Simulation summary

Na2HI (P4/mmm) | LDA (remark: doubtful: the cell and its end members may not have kept one structure) | excess enthalpy over a mechanical mixture of Fm-3m NaI and Fm-3m NaH: 213.6 meV/atom
Na4HI3 (Pm-3m, #221) | PET-OMAD-S (machine-learned potential) (remark: doubtful: the cell and its end members may not have kept one structure) | excess enthalpy over a mechanical mixture of Fm-3m NaI and Fm-3m NaH: 100.4 meV/atom